Computed values

PBE predicts that ordered Sn0.5Ge0.5 (space group P6_3/mmc, no. 194) (remark: doubtful) has an electronic DOS g(E_F) of 0.465 states/eV per atom and an avg. Fermi velocity v_F of 10.39 10⁵ m/s.